{"compound": "amorphous InGaZnO4 cooled from the melt at 270 K/ps", "system": "O atom (bonded to 1 In, 1 Ga and 1 Zn; 3.32 Å from the defect) at an O vacancy (charge 0; the missing O was bonded to 2 In and 1 Zn; nearest metals Zn at 1.7 Å, In at 1.8 Å, In at 2.3 Å, Ga at 3.2 Å and Ga at 3.2 Å)", "method": "r2SCAN meta-GGA", "remark": "not checked against measurements; a learned potential made the glass; with the core hole its sign may differ", "initial-state ΔBE(O 1s) vs. the O mean in the defect-free film [eV]": -0.13, "O 1s binding energy shift without final-state effects, relative to the same atom in the absence of the defect [eV]": -0.16}